{"formula": "Na2BaGeTe4", "sg": "I-42m", "case": "(100) surface", "xc": "r2SCAN+rVV10", "E_surf [J m-2]": 0.36}
{"formula": "Ag2Ga3Mg2NaS8(1 0 1)", "sg": "P2", "xc": "r²SCAN", "E_surf [J m-2]": 0.55}
{"formula": "BaCa2Te3(01-13)", "sg": "P-3m1", "xc": "r2SCAN+rVV10", "E_surf [J m-2]": 0.51}
{"formula": "IrOsSb2Zr2(1 0 1)", "sg": "P-4m2", "xc": "r²SCAN", "E_surf [J m-2]": 1.55}
{"formula": "AuZr(1 1 0)", "sg": "P4/nmm", "xc": "LDA", "E_surf [J m-2]": 1.70}
{"formula": "Cd8Sb2Te5", "sg": "C2/c", "case": "(001) surface", "xc": "r2SCAN+rVV10", "remark": "perhaps lowered by a distortion", "E_surf [J m-2]": 0.45}
{"formula": "BeF4Mg(1 1 1)", "sg": "Cmcm", "xc": "r2SCAN+rVV10", "E_surf [J m-2]": 0.74}
{"formula": "OsSSe(1 0 0)", "sg": "P213", "xc": "r²SCAN", "E_surf [J m-2]": 1.33}
{"formula": "MgPd5Te", "sg": "P4/mmm", "case": "(100) surface", "xc": "GGA-PBEsol", "E_surf [J m-2]": 1.41}
{"formula": "Bi4O7(1 0 1)", "sg": "P-1", "xc": "r²SCAN", "remark": "may be polar", "E_surf [J m-2]": 0.59}
{"formula": "Ag2AlHf2ScSe8(1 1 0)", "sg": "P2221", "xc": "r²SCAN", "E_surf [J m-2]": 0.41}
{"formula": "WO2F2 (tungsten difluoride dioxide)", "sg": "P-1", "case": "(0 0 1) surface plane", "xc": "r2SCAN+rVV10", "E_surf [J m-2]": 0.43}
{"formula": "Ba5BiNi2(0 0 1)", "sg": "I4/mcm", "xc": "r²SCAN", "E_surf [J m-2]": 0.45}
{"formula": "Al3W(1 3 1)", "sg": "C2/m", "xc": "r²SCAN", "E_surf [J m-2]": 1.46}
{"formula": "Th2MoTc2CoSi4", "sg": "Ibam", "case": "(013) surface", "xc": "r²SCAN", "E_surf [J m-2]": 1.74}
{"formula": "Al2Fe3Si4(0 2 3)", "sg": "Cmcm", "case": "spin-unpolarized", "xc": "r²SCAN", "E_surf [J m-2]": 2.10}
{"formula": "Sm2SiO4(SeO4)", "sg": "P-1", "case": "(010) surface", "xc": "r2SCAN+rVV10", "E_surf [J m-2]": 0.67}
{"formula": "GeS2 (germanium disulfide)", "sg": "I212121", "case": "(0 1 0) surface plane", "xc": "r2SCAN+rVV10", "E_surf [J m-2]": 0.28}
{"formula": "Al4Ba6IrO15Sc(0 1 0)", "sg": "Pc", "xc": "r²SCAN", "E_surf [J m-2]": 1.64}
{"formula": "Sc5Os4In", "sg": "P4/m", "case": "(100) surface", "xc": "r²SCAN", "E_surf [J m-2]": 1.81}
{"formula": "CuNb2Ni5(0 1 0)", "sg": "Pm", "case": "spin-unpolarized", "xc": "r²SCAN", "E_surf [J m-2]": 2.31}
{"formula": "TbGeSe3", "sg": "R-3", "case": "(0001) surface", "xc": "r2SCAN+D4", "E_surf [J m-2]": 0.11}
{"formula": "Li8Te12Th3Zr(1 3 1)", "sg": "P2", "xc": "r²SCAN", "E_surf [J m-2]": 0.34}
{"formula": "Ga3InSb4(1 1 0)", "sg": "P-43m", "xc": "r2SCAN+rVV10", "E_surf [J m-2]": 0.63}